Calculated properties

We ran PBE on orthorhombic Ba2O6ScTa [Amm2, no. 38] (remark: doubtful: it includes the strain energy of another functional's geometry) and found that its formation energy from the elements is -3.28 eV per atom.
We ran GW (G0W0 from PBE) on monoclinic GeO6Si2 [C2, no. 5] and found that its calculated minimum vertical band gap is 7.654 eV.